Co₂NiPd [Pmm2] | EAM (force field) | energy of mixing from CoNi and CoPd in the P-6m2 structure: 19.86 meV/atom